Co3GeSi (Cmcm) / AM05 (remark: doubtful: it includes the strain energy of another functional's geometry) / enthalpy of formation: -0.30 eV atom⁻¹
Ta2VFe3 (R-3m), spins 120° order / LDA / net magnetic moment μ: 0.00 μ_B/atom